The neutral point defect v_In in intermetallic Y2Au2In (space group P4/mbm) was studied in r²SCAN, where its vacancy-induced Δμ_tot equals 0.00 μB.
Within r²SCAN, the neutral point defect v_Os in intermetallic Er8Os5Cu3 (space group Pm-3m) (remark: 4f moments left out) is found to have a vacancy-induced Δμ_tot of 0.00 μB.